Simulation summary

[r2SCAN+D3(BJ)-ATM] HfSn4S9Se (Cm), 2D sheet, 1L: energy of formation = -0.74 eV per atom
[r2SCAN+rVV10] In4PAsSb2 (P3m1) (remark: doubtful: it includes the strain energy of another functional's geometry): energy of formation = -0.22 eV per atom